Formula & Space group & Case & Method & Remark & Result \\
\hline
Co & P63/mmc & free-standing 0.74 nm thick (11-20) film, 6 atomic layers & RPBE on rescaled PBEsol geometries & not checked against measurements & energy ΔE above the bulk crystalline phase (T = 0 K) 0.403 eV per atom; excess energy per unit nominal surface area at 0 K 2.19 J m⁻² \\
Al3Sc & #221 & isolated [110] nanowire with a diameter of 1.55 nm, made, 64 atoms per unit cell, composition Al48Sc16 & PBEsol on rescaled r2SCAN geometries & not checked against measurements & energy ΔE above the bulk crystalline phase (T = 0 K) 0.433 eV per atom; excess energy per unit nominal surface area at 0 K 1.59 J m⁻² \\
IrAl & #221 & isolated 1.91 nm thick (110) slab, 9 ML thick & PBEsol on rescaled r2SCAN geometries & not checked against measurements & energy ΔE above the bulk crystalline phase (T = 0 K) 0.177 eV per atom; excess energy per unit nominal surface area at 0 K 2.02 J m⁻² \\
NiAl & #221 & isolated [110] nanowire with a diameter of 1.15 nm, made, 36 atoms per unit cell, composition Al18Ni18 & RPBE on rescaled r2SCAN geometries & not checked against measurements & energy ΔE above the bulk crystalline phase (T = 0 K) 0.500 eV per atom; excess energy per unit nominal surface area at 0 K 1.90 J m⁻² \\
CuAl2 & #140 & isolated 0.75 nm thick (101) slab, 12-atomic-layer slab, Al-terminated on both sides, unrelaxed spacing of 0.34 Å to the subsurface Cu layer & RPBE on rescaled r2SCAN geometries & not checked against measurements & energy ΔE above the bulk crystalline phase (T = 0 K) 0.243 eV per atom; excess energy per unit nominal surface area at 0 K 0.97 J m⁻² \\
Rh & #225 & isolated 2.28 nm thick (100) slab, 12 ML thick & PBEsol on rescaled r2SCAN geometries & not checked against measurements & energy ΔE above the bulk crystalline phase (T = 0 K) 0.208 eV per atom; excess energy per unit nominal surface area at 0 K 2.80 J m⁻² \\
CoAl & #221 & isolated [100] nanowire with a diameter of 0.45 nm, made, 4 atoms per unit cell, composition Al2Co2 & RPBE on rescaled PBEsol geometries & not checked against measurements & energy ΔE above the bulk crystalline phase (T = 0 K) 1.518 eV per atom; excess energy per unit nominal surface area at 0 K 2.35 J m⁻² \\
NbSi2 & #180 & isolated [10-10] nanowire with a diameter of 0.45 nm, made, 9 atoms per unit cell, composition Nb3Si6 & PBEsol on rescaled r2SCAN geometries & not checked against measurements; partly reconstructed from the ideal cut & energy ΔE above the bulk crystalline phase (T = 0 K) 1.870 eV per atom; excess energy per unit nominal surface area at 0 K 2.32 J m⁻² \\
ZrN & #225 & isolated 0.66 nm thick (111) slab, 5-layer slab, Zr-terminated on both sides & PBEsol on rescaled r2SCAN geometries & not checked against measurements & energy ΔE above the bulk crystal at T = 0 K with Zr metal as the reservoir for atoms in excess of stoichiometry 0.457 eV per atom; nominal-area surface energy γ (0 K, excess atoms at the chemical potential of bulk Zr metal) 2.04 J m⁻² \\
MoSi2 & I4/mmm & free-standing 1.78 nm thick (101) film, 18 atomic layers, both faces Si-terminated and cut 0.99 Å above the next Mo layer & RPBE on rescaled r2SCAN geometries & not checked against measurements & energy ΔE above the bulk crystalline phase (T = 0 K) 0.194 eV per atom; excess energy per unit nominal surface area at 0 K 2.04 J m⁻² \\
PtAl & #198 & isolated 1.71 nm thick (100) slab, 14 layers of atoms, each face ending in aluminum and platinum, cut 0.92 Å above the Al/Pt layer beneath & DFT-r2SCAN & not checked against measurements & energy ΔE above the bulk crystalline phase (T = 0 K) 0.164 eV per atom; excess energy per unit nominal surface area at 0 K 1.54 J m⁻² \\
Pt & Fm-3m & free-standing 0.9 nm thick (111) film, 4 atomic layers & DFT-PBEsol & not checked against measurements & energy ΔE above the bulk crystalline phase (T = 0 K) 0.377 eV per atom; excess energy per unit nominal surface area at 0 K 1.82 J m⁻² \\
Mo & #229 & isolated [100] nanowire with a diameter of 1.69 nm, made, 45 atoms/cell & DFT-r2SCAN & not checked against measurements & energy ΔE above the bulk crystalline phase (T = 0 K) 0.762 eV per atom; excess energy per unit nominal surface area at 0 K 3.29 J m⁻² \\
Cu & Fm-3m & free-standing 0.57 nm diameter [111] nanowire, 14 atoms per repeat & PBEsol on rescaled r2SCAN geometries & not checked against measurements & energy ΔE above the bulk crystalline phase (T = 0 K) 1.045 eV per atom; excess energy per unit nominal surface area at 0 K 2.12 J m⁻² \\
PtSi & Pnma & free-standing 0.84 nm thick (100) film, 12 atomic layers, both faces Si-terminated and cut 0.96 Å above the next Pt layer & PBEsol on rescaled r2SCAN geometries & not checked against measurements & energy ΔE above the bulk crystalline phase (T = 0 K) 0.391 eV per atom; excess energy per unit nominal surface area at 0 K 1.76 J m⁻² \\
TiSi & #62 & isolated [010] nanowire with a diameter of 0.45 nm, made, 4 atoms per unit cell, composition Ti2Si2 & PBEsol on rescaled r2SCAN geometries & not checked against measurements & energy ΔE above the bulk crystalline phase (T = 0 K) 2.085 eV per atom; excess energy per unit nominal surface area at 0 K 2.60 J m⁻² \\
WC & #187 & isolated [2-1-10] nanowire with a diameter of 1.09 nm, made, 26 atoms per unit cell, composition W13C13 & DFT-r2SCAN & not checked against measurements; magnetic here, unlike the bulk, perhaps spuriously & energy ΔE above the bulk crystalline phase (T = 0 K) 0.990 eV per atom; excess energy per unit nominal surface area at 0 K 4.13 J m⁻² \\
Al & #225 & isolated [111] nanowire with a diameter of 0.75 nm, made, 19 atoms/cell & DFT-r2SCAN & not checked against measurements & energy ΔE above the bulk crystalline phase (T = 0 K) 0.641 eV per atom; excess energy per unit nominal surface area at 0 K 1.21 J m⁻² \\
TiN & #225 & isolated [100] nanowire with a diameter of 0.83 nm, made, 24 atoms per unit cell, composition Ti12N12 & PBEsol on rescaled r2SCAN geometries & not checked against measurements & energy ΔE above the bulk crystalline phase (T = 0 K) 0.542 eV per atom; excess energy per unit nominal surface area at 0 K 1.92 J m⁻² \\
Ir & Fm-3m & free-standing 0.63 nm diameter [110] nanowire, 6 atoms per repeat & DFT-r2SCAN & not checked against measurements; the relaxation wasn't fully converged; magnetic here, unlike the bulk, perhaps spuriously & energy ΔE above the bulk crystalline phase (T = 0 K) 1.708 eV per atom; excess energy per unit nominal surface area at 0 K 3.03 J m⁻² \\
TaN & #187 & isolated 0.73 nm thick (11-20) slab, 5 ML thick & PBEsol on rescaled r2SCAN geometries & not checked against measurements & energy ΔE above the bulk crystalline phase (T = 0 K) 0.627 eV per atom; excess energy per unit nominal surface area at 0 K 3.45 J m⁻² \\
TiSi2 & Fddd & free-standing 1 nm diameter [001] nanowire, with a the shortest axis and c the longest, 48 atoms per repeat, as Ti16Si32 & RPBE on rescaled r2SCAN geometries & not checked against measurements; partly reconstructed from the ideal cut & energy ΔE above the bulk crystalline phase (T = 0 K) 0.592 eV per atom; excess energy per unit nominal surface area at 0 K 1.66 J m⁻² \\
RhAl & #221 & isolated 1.05 nm thick (110) slab, 5 ML thick & DFT-r2SCAN & not checked against measurements & energy ΔE above the bulk crystalline phase (T = 0 K) 0.315 eV per atom; excess energy per unit nominal surface area at 0 K 2.01 J m⁻² \\
Os & #194 & isolated 1.08 nm thick (0001) slab, 5 ML thick & PBEsol on rescaled r2SCAN geometries & not checked against measurements & energy ΔE above the bulk crystalline phase (T = 0 K) 0.553 eV per atom; excess energy per unit nominal surface area at 0 K 3.43 J m⁻² \\
Pd2Si & #189 & isolated [2-1-10] nanowire with a diameter of 0.47 nm, made, 8 atoms per unit cell, composition Pd5Si3 & DFT-r2SCAN & not checked against measurements; partly reconstructed from the ideal cut; magnetic here, unlike the bulk, perhaps spuriously & formation energy per atom relative to the bulk compound at 0 K (chemical potential of excess atoms taken from silicon in the diamond structure) 1.317 eV per atom; 0 K surface excess energy per nominal area with a diamond-cubic silicon reservoir for off-stoichiometric atoms 1.76 J m⁻² \\
NiSi & #62 & isolated [100] nanowire with a diameter of 0.42 nm, made, 6 atoms per unit cell, composition Ni3Si3 & DFT-r2SCAN & not checked against measurements; partly reconstructed from the ideal cut & energy ΔE above the bulk crystalline phase (T = 0 K) 1.552 eV per atom; excess energy per unit nominal surface area at 0 K 2.20 J m⁻² \\
Ta & Im-3m & free-standing 0.83 nm diameter [110] nanowire, 14 atoms per repeat & RPBE on rescaled r2SCAN geometries & not checked against measurements & energy ΔE above the bulk crystalline phase (T = 0 K) 1.404 eV per atom; excess energy per unit nominal surface area at 0 K 2.53 J m⁻² \\
TaP & #109 & isolated 1.16 nm thick (100) slab, 7 ML thick & DFT-r2SCAN & not checked against measurements; magnetic here, unlike the bulk, perhaps spuriously & energy ΔE above the bulk crystalline phase (T = 0 K) 0.493 eV per atom; excess energy per unit nominal surface area at 0 K 2.92 J m⁻² \\
RhSi & #198 & isolated [100] nanowire with a diameter of 0.84 nm, made, 20 atoms per unit cell, composition Rh10Si10 & DFT-r2SCAN & not checked against measurements & energy ΔE above the bulk crystalline phase (T = 0 K) 0.687 eV per atom; excess energy per unit nominal surface area at 0 K 1.79 J m⁻² \\
Ag & #225 & isolated [110] nanowire with a diameter of 1.32 nm, made, 23 atoms/cell & RPBE on rescaled r2SCAN geometries & not checked against measurements & energy ΔE above the bulk crystalline phase (T = 0 K) 0.214 eV per atom; excess energy per unit nominal surface area at 0 K 0.62 J m⁻² \\
CoSi2 & #225 & isolated 0.92 nm thick (111) slab, 9-atomic-layer slab, Si-terminated on both sides, unrelaxed spacing of 0.77 Å to the subsurface Co layer & RPBE on rescaled r2SCAN geometries & not checked against measurements & energy ΔE above the bulk crystalline phase (T = 0 K) 0.240 eV per atom; excess energy per unit nominal surface area at 0 K 1.38 J m⁻² \\
MoP & #187 & isolated [0001] nanowire with a diameter of 0.96 nm, made, 16 atoms per unit cell, composition Mo8P8 & RPBE on rescaled r2SCAN geometries & not checked against measurements & energy ΔE above the bulk crystalline phase (T = 0 K) 0.738 eV per atom; excess energy per unit nominal surface area at 0 K 1.95 J m⁻² \\